* monoclinic ordered Al₀.₅In₀.₅BN₂ (Cm): DFT (LDA) (remark: doubtful: the cell and its end members may not have kept one structure) energy of mixing from AlBN2 and InBN2 in the Cm structure 29.77 meV/atom